Computed values

NbTi5C2N4 [P3m1, #156] | SG4 | electronic density of states near the Fermi level (within about 0.4 eV): 0.345 states/eV per atom